We ran HSE06 (relaxed in HSE06) on F_O in a-InGaZnO₄ (at an O site originally bonded to Zn at 1.96 Å, In at 2.03 Å, In at 2.08 Å) (remark: a learned potential made the glass; not checked against measurements; one site in one model; the ion has left its site, so it's more like an interstitial near a neutral vacancy; includes a lasting rearrangement of the glass) and found that its transition level ε(+/-) measured down from the CBM is 0.00 eV.